1. Mg3ZnO4 in P3m1: WC average volume per atom 12 A^3/atom
2. AlN$_2$Ti$_3$ MAX phase: HSE06 (remark: doubtful: it includes the strain energy of another functional's geometry) formation enthalpy -1.5 eV atom⁻¹
3. Mg$_3$Pd$_2$Pt in P4/mmm, #123: r2SCAN+SOC formation enthalpy -0.8 eV atom⁻¹
4. PbCdSnS3 in P3m1, +0.75% biaxial strain in the (0001) plane: HSE06 lowest zone-centre optic mode frequency (negative when imaginary) 23.10 1/cm